Simulation summary

## pseudowollastonite-type SrSiO3, ion: He, by: interstitial, directions: 1
a learned potential (on structures that it relaxed and DFT didn't) results
migration barrier for interstitial He along the easiest path, by a learned potential: 1.15 eV